Q: What does PBE0-D3(BJ) give for gaseous GaCl3(AsH3)?
A: The Ga-Cl bond length (central atom to ligand) is 2.141 Å, the Ga-As bond length (central atom to ligand) is 2.589 Å, the intrinsic atomic orbital (IAO) charge of the central Ga atom is 0.67 e and the QTAIM charge on the central Ga is 1.57 e.

Q: What does r2SCAN+rVV10 give for the etch step (*Si)3Si(OH) + H2O(g) → (*Si)2Si(OH)2 + *SiH (H2O breaking the Si-Si back bond) on hydrogen-terminated silicon (111) with one Si-H bond per top-layer atom (1.15 nm² surface cell) (remark: this method missed its lab check on barriers)?
A: The E_a (from the adsorbed state) is 1.95 eV, the TS energy relative to isolated reactants is 1.49 eV and the activation energy of the reverse reaction is 1.69 eV.

Q: What does r2SCAN+rVV10 on rescaled rev-vdW-DF2 geometries give for inward hopping of F at the Si termination of tetragonal MoSi2(112) (fluorine at 1.2 atoms per nm², moving from its lowest energy minimum at depths up to 2.15 Å to its lowest at depths of 2.15 to 4.3 Å) (remark: not checked against measurements; a host atom moved far off its site)?
A: The zero-point-exclusive overall barrier height is 3.06 eV.

Task: estimate the PBE0-D3(BJ)//ωB97X-D3(BJ) result for the gas-phase dissociative ionization e⁻ + styrene → Ph⁺ + C2H3 + 2 e⁻.
Answer: 0 K thermochemical limit for the reaction 13.10 eV

Q: What does DFT (PBEsol) give for the band of the symmetric C-H stretch of CH3 bonded to N (6 modes per cell) at the reacting site after the step Ge-H* + Hf(NMe2)4 → Ge-Hf(NMe2)3* + HNMe2 on Ge(100)-(2×1), with one H on each dimer atom (1.3 nm² cell) (remark: not checked against measurements; the product may have lower forms; rough, from few k-points)?
A: The infrared band strength per cell, summed over the two in-plane axes is 420 km/mol.

Q: What does DFT (PBEsol) give for polar orthorhombic (Pca21) ZrO2 with Al on 6.25% of the cation sites and compensating vacancies on 1.56% of the O sites ((001) film at -3% biaxial strain, one quasi-random Zr30Al2O63 cell, uniform polarization reversal with oxygen crossing the cation planes, through Pbcm) (remark: not checked against measurements)?
A: The energy barrier for polarization reversal is 98.0 meV per formula unit, the energy difference between the reversed and initial states at fixed dopant positions is 17.2 meV per formula unit and the P_sp (half the switching charge along c) is 65.9 μC cm⁻².

Q: What does HSE06 on r2SCAN geometries give for a Zn atom (bonded to 4 O; 3.22 Å from the defect) at an O vacancy holding two H (charge 0; as two H on metals; the missing O was bonded to 2 In and 2 Ga; nearest metals Ga at 1.7 Å, Ga at 2.2 Å, In at 2.4 Å, In at 2.4 Å and Zn at 3.6 Å) in In-Ga-Zn oxide (amorphous, 4:2:3 metal atomic ratio) (remark: such values missed their lab check; a learned potential made the glass)?
A: The QCC C_Q for Zn-67 is 24.0 MHz.

Task: estimate the r2SCAN+rVV10 result for the reaction Zr(NMe2)4 → Zr(NMe2)3* + NMe2* (with further changes of bonds; Zr(NMe2)4 = tetrakis(dimethylamido)zirconium) on m-ZrO2(-111) hydroxylated with 4.5 bridging OH nm⁻² (1.33 nm² supercell).
Answer: d_TS(Zr–O) of the bond formed in the reaction 2.12 Å, d_TS(N–Zr) of the bond formed in the reaction 2.81 Å, d_TS(Zr–N) of the bond cleaved in the reaction 2.90 Å and TS imaginary frequency (lower bound) 123 cm⁻¹

Q: What does DFT (r2SCAN) give for migration of the Fe_Ga–V_Ga pair in α-gallium nitride (path: the lowest for long-range travel within one plane, charge -3) (remark: a rival form or path lies close; the supercell may bias an open shell's anisotropy; not checked against measurements)?
A: The strain derivative of the migration barrier for biaxial strain in the (001) plane (tensile positive) is 109 meV/%, the minimum strain derivative of the migration barrier over orientations, uniaxial stress along [100] (tensile strain positive) is -7 meV/% and the (∂E_m/∂ε)_max over orientations, uniaxial stress along [100], tension positive is 125 meV/%.

Task: estimate the scalar-relativistic CCSD(T) result for an isolated pair of neutral Cs and Tl atoms (lowest electronic state found, relative to the separate atoms) (remark: not checked against measurements; lacks spin-orbit coupling, which matters here).
Answer: interaction energy at a separation of 2 Å 10.09 eV, interaction energy at a separation of 2.2 Å 5.202 eV, interaction energy at a separation of 2.4 Å 2.559 eV, interaction energy at a separation of 2.6 Å 1.125 eV, interaction energy at a separation of 2.8 Å 0.373 eV and interaction energy at a separation of 3 Å 0.013 eV

Task: estimate the ωB97M-V/SMD//B3LYP-D4 result for the aqueous cleavage of the Si-N bond of SiF2-NH in the ring SiF2NH(SiH2NH)2 (a cluster model of silicon nitride) by water (3 further explicit waters, in pure water, associative path) (remark: this method missed its lab check).
Answer: ΔG of the reactant complex vs. separated reactants (25 °C) 26.8 kJ mol⁻¹, Gibbs free energy change at 25 °C from the separated reactants to transition state 1 (Si-O bond-forming step) 51.5 kJ mol⁻¹, ΔG for forming the first intermediate, an adduct, from the separate reactants at 25 °C 44.6 kJ mol⁻¹, relative Gibbs energy of TS2 (hydrogen transfer, 25 °C, separated reactants as zero) 56.7 kJ mol⁻¹, Gibbs free energy change from the separated reactants to the second intermediate, an adduct, at 25 °C 24.6 kJ mol⁻¹ and Gibbs free energy of TS3 (2 H transfers) relative to the separated reactants at 25 °C 52.4 kJ mol⁻¹

Q: What does PBEsol ΔSCF on r2SCAN+rVV10 geometries give for a surface Al atom (bonded to 9 Al, and to Hf of the adsorbate; 0.1 Å above the adsorbate-free surface's top heavy atom; one of 2 alike) beside intact adsorbed Hf(NMe2)4 on pristine Al(111) (coverage = 0.91/nm2) (remark: its lab check passed, but had no case like this)?
A: The Al 2p3/2 core-level binding energy relative to E_F (calibrated against one experimental peak) is 72.49 eV and the Al 2p3/2 chemical shift referenced to the substrate's own Al 2p3/2 line is -0.15 eV.

Q: What does ωB97X-D3(BJ) give for the gas-phase ligand exchange ZrCl4 + BH3 → ZrHCl3 + BH2Cl?
A: The change in entropy from reactants to products at 298 K and 1 bar is 28.0 J/(mol K) and the zero-point energy correction to the reaction enthalpy is -0.6 kJ mol⁻¹.

Task: estimate the DFT (r2SCAN) result for P on the Zn site (P_Zn) in zincite (zinc oxide) (charge +3, C3v symmetry, local vibrational mode: the 2nd highest of 3 found about its light atoms, mainly a stretch of O-P) (remark: further local modes may be missing).
Answer: fractional contribution of the defect's phosphorus atom to the kinetic energy of the mode 0.45, fraction of the mode's kinetic energy on an O atom 1.57 Å from the defect's P (largest fraction among 4 such atoms) 0.37, kinetic energy distribution (KED) fraction for the 2nd most contributing of 4 O atoms located 1.57 Å from the defect P 0.08, proportion of the vibrational mode's kinetic energy carried by an O neighbour 1.57 Å away from the P of the defect (3rd greatest share of 4 such neighbours) 0.06, 4th largest fractional contribution to the kinetic energy of the mode among the 4 oxygen atoms 1.57 Å from the defect's phosphorus atom 0.03 and vibration angle of the defect's P atom with respect to the c-axis 7 deg

Q: What does TASK on r2SCAN geometries give for SnO2 (P42/mnm) with Pb on 6.25% of the Sn sites (1.7×10²¹ cm⁻³) (periodic array of neutral dopants, at the undoped r2SCAN lattice, no spin-orbit coupling) (remark: not checked against measurements)?
A: The CB group velocity divided by that of the pristine host, corrected for supercell folding and taken at the level one electron per impurity atom would reach is 0.91, the unfolded conduction-band spectral weight at the Fermi level expected for one electron per dopant is 57 %, the contribution of lead orbitals to the conduction band at the hypothetical Fermi surface for one electron per dopant is 30 % and the pre-doping CB weight on the replaced atom at E_F for 1 e⁻ per dopant is 3.3 %.

Task: estimate the ωB97M-V//ωB97X-D3(BJ) result for gaseous Ru(Me-amd)2(CO)2 (name: dicarbonylbis(N,N'-dimethylacetamidinato)ruthenium) (remark: not checked against measurements).
Answer: vertical ionization energy 7.05 eV, adiabatic ionization energy (AIE) 6.75 eV, EA (adiabatic) 0.22 eV and negative-ion vertical detachment energy 1.99 eV

Q: What does ωB97M-V//ωB97X-D3(BJ) give for fragmentation of a free ZrBr molecule into Zr⁺ + Br⁻ by inelastic electron scattering (remark: not checked against measurements; a ground state's spin is unsure; an atom's spin-orbit lowering may be too small)?
A: The 0 K thermochemical limit for the reaction is 7.23 eV.

Q: What does ωB97M(2)//PBE0-D3(BJ) give for the gas-phase reaction SiH3F → SiH2 + HF?
A: The enthalpy change of the reaction at 298 K is 350.3 kJ mol⁻¹.

Q: What does DFT (r2SCAN) give for an O atom (bonded to 1 In and 3 Zn; 2.67 Å from the defect) at interstitial H (charge -1; as H on metal; nearest metals Zn at 1.7 Å, In at 1.8 Å, Zn at 2.7 Å, Zn at 2.8 Å and Zn at 2.8 Å) in amorphous ternary oxide containing indium and zinc in a mole ratio of 1 to 1 (remark: not checked against measurements; a learned potential made the glass; usually not the lowest form at this charge; without the cell's charged background, about 0.2 eV higher per unit of positive charge; with the core hole its sign may differ)?
A: The initial-state O 1s core-level shift (CLS) from the mean O binding energy in the defect-free film is -0.05 eV and the initial-state contribution to the O 1s binding energy shift, referenced to the same atom with no defect present is -0.17 eV.

Task: estimate the DFT (r2SCAN) result for fcc Cu bicrystal with an asymmetric 52.2° Σ75 boundary (3 -4 0)∥(2 -11 10) and interstitial H at the boundary (stability rank 1 (of 151 sites, from the most stable down) by ML interatomic potential, 1.04 solute atoms per nm² of area) (remark: not checked against measurements; may depend on the cell's size).
Answer: segregation energy vs. lowest-energy bulk site in Cu (E_seg < 0: bound) -0.31 eV

Task: estimate the DFT (PBEsol) result for a cluster of 3 Rh atoms on the clean Ti termination of TiN(111) (most stable of the structures adsorbed flat) (remark: includes a change of the slab's own moment; the slab's magnetism may be an artefact).
Answer: shortest intracluster Rh–Rh distance 2.86 Å, minimum distance to surface Ti atoms 2.35 Å, net Bader charge of the cluster -2.86 e, net Hirshfeld spin moment of the cluster 0.0 μB and adhesion energy of the cluster to the support, without cluster relaxation energy (positive = attractive) 17.54 eV

Q: What does PBEsol ΔSCF on r2SCAN+rVV10 geometries give for a C atom (bonded to 3 H and C) of intact adsorbed BuOH on bare Mo(110) (coverage 0.89 per nm²) (remark: its lab check passed, but had no case like this; the hole is probably overscreened in this small cell)?
A: The C 1s core-level binding energy relative to E_F (calibrated against one experimental peak) is 284.77 eV.

Task: estimate the rev-vdW-DF2 on r2SCAN+rVV10 geometries result for the reaction Si-O + H2 → Si-H + H-O of one molecule with one Si-O bond in amorphous Si-O-C network in which 9% of the atoms are C and none are H (model stoichiometry Si42C10O64) (one typical bond, r = 1.61 Å, θ(Si–O–Si) = 121°, nearest neighbors of attacked Si: 4 O, of leaving O: 2 Si) (remark: barely checked against measurements; the glass is a bond-switching model; probably about 0.2 eV too low, to judge by coupled cluster on molecules; the attacked bond doesn't fully break).
Answer: E_TS (vs. free gas + empty glass) 2.21 eV and activation energy relative to the molecule's lowest-energy state next to the bond 2.36 eV

Task: estimate the RPBE//rev-vdW-DF2 result for H loss from cyclo[C(CH2CH3)CH2CH2CH2CH2]* to the surface, giving cyclo[C(CH2CH3)CH2CH2CH2CH]* + H*, on Ir(111).
Answer: reaction barrier measured from the adsorbed reactant 0.56 eV

Task: estimate the r2SCAN on HSE06 geometries result for an Al–N defect pair (Al_Ga–N_O) in monoclinic IGZO (P2/m, #10) (Ga and Zn ordered in rows, charge +2, spin 1/2, on the O site with 2 Ga and 2 Zn at a mean 1.99 Å, about Cs symmetry, nucleus: O with 2 Ga at 1.87 to 2.17 Å and 2 Zn at 1.97 to 2.00 Å, 3.29 Å from the atom with the most spin, mean of 2 alike) (remark: in a test radical the isotropic part was over 25% off the all-electron value).
Answer: ¹⁷O A_iso -3.65 MHz and uniaxial hyperfine constant b of the oxygen-17 nucleus (A∥ = a + 2b) -2.81 MHz

Q: What does HSE06 ΔSCF on r2SCAN geometries give for a Ga atom (neighbours O at 1.85, 1.88, 1.89, 1.93 and 2.26 Å; nearest metal Ga at 3.08 Å; 3.48 Å from the defect) at interstitial H (charge +1; as a hydroxyl; nearest metals Ga at 2.3 Å, Ga at 2.4 Å, Zn at 2.4 Å, Ga at 2.7 Å and Ga at 2.8 Å) in amorphous ternary oxide containing gallium and zinc in a mole ratio of 5 to 1 (remark: not checked against measurements; a learned potential made the glass; without the cell's charged background, about 0.2 eV higher per unit of positive charge)?
A: The Ga 2p BE shift vs. mean Ga BE of the defect-free film is -0.09 eV.

Task: estimate the r2SCAN+rVV10 result for an adsorbed Cl atom on an isolated single layer of 2D antimony in the buckled honeycomb phase.
Answer: preferred charge state when the Fermi level lies at the middle of the band gap -1 e

Q: What does LAK on r2SCAN geometries give for an In atom (bonded to 5 O; 2.87 Å from the defect) at interstitial H (charge -1; as H on metal; nearest metals Zn at 1.7 Å, Zn at 1.7 Å, Zn at 2.7 Å, In at 2.9 Å and Zn at 3.0 Å) in In-Ga-Zn oxide (amorphous, 1:1:2 metal atomic ratio) (remark: such values missed their lab check, which had only other elements; a learned potential made the glass; usually not the lowest form at this charge)?
A: The ¹¹⁵In quadrupolar coupling constant C_Q is -184 MHz.

Task: estimate the transition-state theory on optB88-vdW//r2SCAN+rVV10 result for diethylzinc adsorbed on a full inhibitor layer of (dimethylamino)trimethylsilane (bound by SiMe3(NMe2) + H* → SiC3H9* + C2H7N; 2.8 per nm²), less one molecule per cell, on amorphous SiO2 with 4.1 OH per nm² (1.45 nm² cell) (remark: not checked against measurements; one patch of a glass that a learned potential made; the slab has a lower form; with estimated vibrations).
Answer: Arrhenius desorption activation energy of the intact molecule at 250 °C 0.79 eV, common logarithm of k_des in s⁻¹ for the molecularly adsorbed species leaving intact at 150 °C 7.6, common logarithm of k_des in s⁻¹ for the molecularly adsorbed species leaving intact at 250 °C 9.4 and common logarithm of k_des in s⁻¹ for the molecularly adsorbed species leaving intact at 350 °C 10.6

Q: What does scalar-relativistic Hartree-Fock give for a free pair of neutral cobalt and tantalum atoms (lowest electronic state found, relative to the separated-atom limit) (remark: not checked against measurements)?
A: The interaction energy at a separation of 0.7 Å is 692.9 eV, the interaction energy at a separation of 0.8 Å is 383.6 eV and the interaction energy at a separation of 0.9 Å is 220.5 eV.

Q: What does DFT (PBEsol) give for an O vacancy in a stack of amorphous HfO2 between TaN(001) electrodes (2.1 Å from the electrode's outer plane at interface 1, at a site bonded to 3 Hf + 1 Ta, 8.0×10¹³ per cm²) (remark: one site in one model)?
A: The change in the electrode's Bader electron count caused by the defect is 0.40.

Q: What does ωB97M-V//ωB97X-D3(BJ) give for gaseous IrMeF3 (name: trifluoro(methyl)iridium) (remark: a ground state's spin is unsure)?
A: The 2S+1 (ground state) is 4.